{"compound": "NiIr₅", "space_group": "Cmmm, orthorhombic", "method": "r²SCAN", "Curie Weiss temperature [K]": 101}
{"compound": "EuZn₂P₂", "space_group": "P3̄m1, trigonal", "method": "r²SCAN", "absorption of a small sphere in water (400 to 700 nm) [μm²/μm³]": 5.6, "absorption of a small sphere in water (700 to 1350 nm) [μm²/μm³]": 2.7}
{"compound": "Na₂PmAcTe₄", "space_group": "P2/m, monoclinic", "method": "HSE", "remark": "4f levels left out", "calculated band gap [eV]": 2.0}
{"compound": "Ba2Bi2Si4O13", "space_group": "C2/c", "method": "r²SCAN", "mean Bader charge (Ba) [e]": 1.67, "mean Bader charge (Bi) [e]": 2.03, "mean Bader charge (Si) [e]": 3.31, "mean Bader charge (O) [e]": -1.59}